Simulation summary

crystal, system, theory, remark, E_ad (negative values indicate attraction to the surface) [eV]
"H2O2 on dehydrated amorphous SiO2 with strained, exposed Si and 1.4 free OH/nm²", "intact molecule, surface coverage 0.69 nm^-2", RPBE-D3//r²SCAN+rVV10, "the same calculation in r2SCAN+rVV10 missed its lab check; one small patch, and a learned potential made the glass; the surface is metastable, as it has a lower form", -0.70